Calculated properties

compound; system; method; remark; result
(101) surface of α-cristobalite SiO2 with 4.9 Q³ silanols/nm²; "band of the Si-O stretch of O bonded to Al and Si (mixed with the Al-O stretch of O bonded to Al and Si; one mode per cell) at the reacting site before the step Al-O-H* + Hf(NMe2)4 → Al-O-Hf(NMe2)3* + HNMe2 (earlier: AlMe3 monomer binds at O-H and loses Me as CH4, then H2O replaces the grafted group's Me with OH, releasing CH4 (twice)), computational cell 1.6 nm² in area"; r2SCAN+rVV10; -; "⟨d⟩ of the stretching bonds 1.589 Å; Cartesian harmonic force constant k coupling the two atoms along their bond 32.1 eV/Å²; share of the assigned vibration in the band 60 %"
bare m-HfO2(001) surface; "surface Hf atom (bonded to 4 O, and to 3 F of the adsorbate; 0.8 Å below the adsorbate-free surface's top heavy atom) beside reacted MoF6 (split into F4Mo (on Hf and O) and 2 × F (on Hf)), surface coverage 0.95 nm⁻²"; HSE06 ΔSCF on r2SCAN+rVV10 geometries; "its lab check passed, but had no case like this; the surface is metastable, as it has a lower form; its calibration, in a metal, may not carry over; other products may be lower; less sure for a transition metal in a compound"; binding energy E_b of the hafnium 4f7/2 level with respect to the vacuum level of the surface without adsorbates (calibrated to one measured line) 22.42 eV